First-principles data

NbW3S8 (space group P-6m2), +2.4% biaxial strain in the (0001) plane
functional: PBE+D3(BJ)
strain energy per atom: 16.92 meV atom⁻¹
mean in-plane stress σ∥ (positive = tensile): 6.303 GPa

ordered Hf0.2Ti0.8S0.6Se1.4 (space group P3m1), (0001)-plane biaxial strain: +2.4%
functional: r2SCAN+D3(BJ)
cell volume per atom: 22.4 Å3/atom

HfTa2NbC4 (space group Cmmm), -3% axial strain in the [100] direction
functional: DFT (LDA)
N(E) within ~0.2 eV of EF: 0.321 states/eV per atom

AsTaSe4 (space group Cmmm)
functional: DFT-PBEsol
cell volume per atom: 24.0 Å3/atom

PtAu2 (space group Cmcm)
functional: DFT-PBE
formation energy from the elements: 0.04 eV/atom

W2MoO9 (space group Cmmm)
functional: DFT-PBE
remark: doubtful
harmonic average of the effective mass of holes over crystal directions: 1.755 mₑ

MgZnSe2 (space group P3m1)
functional: vdW-DF2
calculated bandgap energy: 1.29 eV

8H-zinc sulfide (space group P63mc), (0001)-plane biaxial strain: -1%
functional: DFT-PBE
harmonic average of the effective mass of holes over crystal directions: 0.421 mₑ
strain energy per atom: 2.239 meV atom⁻¹
mean in-plane stress σ∥ (positive = tensile): -1.518 GPa
measured: unstrained ZnS (wurtzite, P63mc): hole mass = 0.6 m_e